First-principles data

formula, symmetry, system, theory, remark, result
4H-carborundum, -, "point defect Rh_{Si}, 4H polytype, +1 charge state at the silicon h site", r²SCAN + T-matrix, not checked against measurements; the defect's scattering is probably a little low; a weak resonance can come from the cell's size, resonance frequency for phonon scattering 4.5 THz
alpha-Si3N4, P31c, "interstitial Pd, in the growth that favours it most, with chemical potentials relative to the elements of -0.28 eV for Pd", r²SCAN with HSE06 band edges, a lower state may be missing; not checked against measurements, "E_f(q = +2, EF = E_VBM) 0.32 eV; E_f(q = +1, EF = E_VBM) 0.85 eV; E_f(q = 0, EF = E_VBM) 3.02 eV; E_f(q = -1, EF = E_VBM) 8.62 eV; E_f(q = -2, EF = E_VBM) 13.71 eV; E_f(q = -3, EF = E_VBM) 20.08 eV"
"initially unpassivated silicon (111), 2×2 adatom model with rest atoms, after adsorbing 3.9 hydrogen atoms per nm²", -, "reaction H(g) → H(surface), surface unit cell of 1.53 nm²", rev-vdW-DF2//r²SCAN+rVV10, r2SCAN+rVV10 missed its lab check on metals, "coverage-averaged reaction energy, 0 → this coverage -3.19 eV"
the reaction TiCp(NH)Cl3* → TiCp(NH)Cl2* + Cl* on N/Ti-terminated TiN(100), -, -, RPBE//rev-vdW-DF2, this method puts whole depositions too far uphill, "reaction energy E_rxn, non-interacting separate adsorbates -0.27 eV"